Computed values

pristine ZrN(100), ordered monolayer of the phosphonic acid C4H11O3P (R-PO(OH)2 → RPO3H* + ½ H2, R = butyl) by r²SCAN+rVV10 on rev-vdW-DF2 geometries (remark: this kind of calculation missed its lab check) → surface coverage that minimizes the energy per molecule (out of 3.18, 3.82 and 4.77) 3.18 molecules/nm²
polar orthorhombic (Pca21) Hf0.5Zr0.5O2, (011) film at -3% biaxial strain, one quasi-random Hf16Zr16O64 cell, uniform polarization reversal through the tetragonal structure by DFT (LDA) (remark: the same calculation in r2SCAN+rVV10 missed its lab check; real films switch at far lower fields) → intrinsic Ec from the steepest slope of the path (forward) 11.4 MV/cm, backward-switching intrinsic Ec, from the steepest gradient of the energy–polarization path 12.7 MV/cm
amorphous In-Zn oxide (In:Zn = 1:1), O atom (bonded to 4 In at 2.09 to 2.33 Å), defect-free, quenched sample 7 by HSE06 on r²SCAN geometries (remark: such values missed their lab check; a learned potential made the glass) → NQCC C_Q for ¹⁷O -1.68 MHz
orthorhombic TiSi (titanium monosilicide) [Pnma, No. 62], niobium incorporated on the titanium sublattice by RPBE on r²SCAN geometries (remark: not checked against measurements) → solution energy of Nb relative to bulk Nb and bulk Ti 0.25 eV
zero-bias MIM junction of FE HfO2(001) (Pca2_1) with Mo(110) on both sides, 8 cation planes thick, bcc Mo strained to fit the film, abrupt single-domain model, polarization counted from cubic fluorite, with 1/2 O removed and 1/2 N added for each outermost cation at its top interface by TASK on r²SCAN+rVV10 geometries (remark: not checked against measurements) → interface-averaged electron Schottky barrier in the up-polarized state minus that in the down-polarized state -0.62 eV
monoclinic hafnium oxide [P2_1/c, No. 14], magnesium incorporated on the hafnium sublattice next to the hydrogen interstitial, M_tot = 1 μ_B at q = 0, M_tot = 0 μ_B at q = -1 by hybrid DFT (HSE06) (remark: one charge is never the lowest (negative U)) → mass-weighted displacement ΔQ between charge states 0 and -1 3.51 amu^½ Å, largest atomic displacement between the 0 and -1 charge states 0.28 Å
gallium zinc oxide (amorphous, 5 Ga per 1 Zn), Ga atom (bonded to 4 O; 3.66 Å from the defect) at interstitial H (charge -1; as a hydroxyl; nearest metals Ga at 2.3 Å, Ga at 2.5 Å, Ga at 2.6 Å, Zn at 2.7 Å and Ga at 2.9 Å) by DFT (r2SCAN) (remark: not checked against measurements; a learned potential made the glass; metals trap two of the electrons; without the cell's charged background, about 0.2 eV higher per unit of positive charge; with the core hole its sign may differ) → Ga 1s XPS binding energy shift (initial-state approximation) referenced to the mean of all Ga sites in the defect-free film 0.04 eV, initial-state Ga 1s core-level shift (CLS) from the same atom's binding energy in the pristine structure 0.19 eV
Langmuir–Hinshelwood step CH3CH2OH* + Br* → CH3CH2O* + HBr* on the (110) surface of Mo precovered with 5.3 Br per nm², surface cell area 1.12 nm² by r²SCAN+rVV10//rev-vdW-DF2 (remark: not checked against measurements; the layer rearranges into a higher form than its reference, and a lower one may exist) → energy change of the surface reaction, each species adsorbed on its own 0.84 eV
diamond cubic Si [Fd-3m], Se on Si's site next to Zn on Si's site, charge +1, spin 1/2, about Cs symmetry, nucleus: Si with 4 Si at 2.35 to 2.36 Å, 3.8 Å from the atom with the most spin, mean of 2 alike, the higher in isotropic coupling's size of 2 such by hybrid DFT (HSE06) (remark: probably depends on the cell's size; the isotropic part lacks core polarization) → ²⁹Si principal hyperfine coupling constant (smallest in magnitude) -2.55 MHz, ²⁹Si hyperfine parameter A2 (principal values ordered by magnitude) -2.66 MHz, ²⁹Si principal hyperfine coupling constant of largest magnitude -11.7 MHz
cubic Al (aluminum) [Fm-3m, No. 225], titanium atoms randomly occupying aluminum lattice sites, 12.0 for every 100 atomic sites of the perfect crystal by DFT (PBEsol) → ρ_calc 3.04 g/cc, ΔV/V0 vs. the defect-free crystal with equal site count (uncertainty ≥ 0.5 percentage points) -0.7 %
tetragonal ZrSiO4 (zirconium silicate) [I4_1/amd, No. 141], nitrogen incorporated on the oxygen sublattice next to an oxygen vacancy, q = -1 by DFT (r2SCAN) (remark: such values missed their lab check, which had only other elements) → Zr 3d binding energy shift relative to defect-free bulk in the initial-state approximation (single atom 1.7 Å from the defect centre) -0.74 eV, Zr 3d binding energy shift relative to defect-free bulk in the initial-state approximation (single atom 1.8 Å from the defect centre) -1.15 eV
a shorted capacitor of wurtzite Al0.67Sc0.33N (0001) between Mo(110) electrodes, 8 cation planes thick, ordered alloy with zigzag chains of the rarer cation, bcc Mo strained to fit the film, abrupt single-domain model, with Pt in place of the metal of the electrode's first plane at its top interface, polarized away from the top interface, planes counted from the interface that the polarization points away from by r²SCAN+rVV10 (remark: not checked against measurements; an electrode reconstructed) → polar cation–anion offset (out of plane, cation plane no. 7) 0.48 Å, polar cation–anion offset (out of plane, cation plane no. 8) 0.51 Å
the reaction Co(EtCp)2* → Co(EtCp)* + (EtCp)* on Si-terminated CoSi2(111) precovered with 2.7 N(CH3)2 per nm², 1.49 nm² cell by harmonic transition-state theory on optB88-vdW//rev-vdW-DF2 (remark: the same calculation in rev-vdW-DF2 missed its lab check on clean surfaces' barriers; may be too fast, as any rise to the separated fragments isn't counted) → log10 of the forward rate constant in s⁻¹ at 200 °C -13.3, log10 of the forward rate constant in s⁻¹ at 300 °C -8.9, log10 of the forward rate constant in s⁻¹ at 400 °C -5.8, log10 of the reactive sticking coefficient at 300 °C, neglecting site blocking by the layer -14.0
adsorbed CH3 on the Si-terminated (111) surface of C54-phase TiSi2 at a C6H6 precoverage of 1.7 nm⁻², surface cell area 1.82 nm² by r²SCAN+rVV10//rev-vdW-DF2 (remark: the same calculation in rev-vdW-DF2 missed its lab check on clean surfaces; the clean surface's cell may differ in width) → change in adsorption energy relative to the clean surface (positive = weaker binding) 0.04 eV
In-Ga-Zn oxide (amorphous, 3:2:1 metal atomic ratio), Ga atom (with a share of the trapped electrons; neighbours O at 1.88, 1.91 and 1.93 Å; nearest metal In at 2.96 Å; 1.59 Å from the defect) at an O vacancy (charge 0; the missing O was bonded to 3 In and 1 Ga; nearest metals Ga at 1.6 Å, In at 2.0 Å, In at 2.6 Å, In at 2.6 Å and In at 3.6 Å) by LAK ΔSCF on r²SCAN geometries (remark: not checked against measurements; a learned potential made the glass) → Ga 2p binding energy relative to the average for gallium in the defect-free film -0.80 eV
In_Cd-doped wurtzite CdSe (P63mc, 6.25% of Cd sites, 1.1×10²¹ cm⁻³), non-SOC calculation, ordered array of charge-neutral dopants, undoped r2SCAN+rVV10 cell parameters by DFT (r2SCAN) (remark: the same calculation in HSE06 missed its lab check) → calculated energy gap change due to doping, between the band edges of host character -0.166 eV